## Na3WSb3Te2O18 (space group P3, no. 143), wavelength: 248, thickness: 2000, diameter: 80, bias: 5, gap: HSE06, bands: semilocal
AMSET (on r2SCAN's bands) results
electron drift mobility in the photodiode: 79.2 cm²/(V s)
hole mobility in the photodiode: 6.0 cm²/(V s)

## Cd4SeS3 (space group Pmn21)
AMSET (on r2SCAN's bands) results
electron drift mobility in the photodiode: 289.6 cm²/(V s)
hole mobility in the photodiode: 13.8 cm²/(V s)

## HgGaAlGeAs4 (space group P-421m)
AMSET (on HSE06's bands) results
electron drift mobility in the photodiode: 4493.5 cm²/(V s)
hole mobility in the photodiode: 204.2 cm²/(V s)

## HgCd(CO3)2 (space group R-3, no. 148), wavelength: 248, thickness: 2000, diameter: 50, bias: 3, gap: HSE06, bands: semilocal
AMSET (on r2SCAN's bands) results
electron drift mobility in the photodiode: 8.5 cm²/(V s)
hole mobility in the photodiode: 1.7 cm²/(V s)

## LiGaO2 (space group P212121), wavelength: 193, thickness: 1200, diameter: 40, bias: 3, gap: HSE06, bands: semilocal
AMSET (on r2SCAN's bands) results
electron drift mobility in the photodiode: 139.4 cm²/(V s)
hole mobility in the photodiode: 13.1 cm²/(V s)

## Ca4MgAl10C10 (space group C2/m), wavelength: 405, thickness: 400, diameter: 20, bias: 0.8, gap: HSE06, bands: semilocal
AMSET (on r2SCAN's bands) results
electron drift mobility in the photodiode: 124.3 cm²/(V s)
hole mobility in the photodiode: 50.2 cm²/(V s)

## MgGe4S2 (space group R-3m, no. 166), wavelength: 850, thickness: 1500, diameter: 30, bias: 3, gap: HSE06, bands: hse06, electron mobility: 640, hole mobility: 277
a device simulation on DFT inputs results
remark: with an input set by hand
electron drift mobility in the photodiode: 640.0 cm²/(V s)
hole mobility in the photodiode: 277.0 cm²/(V s)

## ZrW2O8 (space group P213), wavelength: 193, thickness: 1200, diameter: 40, bias: 3, gap: HSE06, bands: semilocal
AMSET (on r2SCAN's bands) results
electron drift mobility in the photodiode: 3.2 cm²/(V s)
hole mobility in the photodiode: 1.0 cm²/(V s)